DFT-HSE06 run on Ti4Ru5Al in P4/mmm, (101) surface, 8.9 Å film (remark: doubtful: it includes the strain energy of another functional's geometry) finished: E_surf = 3.2 J/m^2
HISS run on TiSn3SAsSe6 in No. 6, middle pair finished: mean density of states in a window of roughly ±0.4 eV centred on EF = 0.172 states/eV per atom